First-principles data

An In atom (neighbours O at 2.08, 2.09, 2.17, 2.17, 2.25 and 2.33 Å; nearest metal Ga at 3.38 Å; 4.96 Å from the defect) at an O vacancy (charge +1; the missing O was bonded to 2 In and 1 Ga; nearest metals Ga at 1.8 Å, In at 2.1 Å, In at 2.7 Å, In at 2.9 Å and In at 3.7 Å) in amorphous InGaO_x (In/Ga = 3/1) was studied in LAK on r2SCAN geometries (remark: a learned potential made the glass; this form is never the stable one in HSE06), where its integrated s spin density within the atom's PAW sphere equals 0.002 electrons, its α minus β p-electron population in the atom's PAW sphere equals 0.002 electrons and its d component of the site-projected spin magnetisation (PAW sphere) equals 0.001 electrons.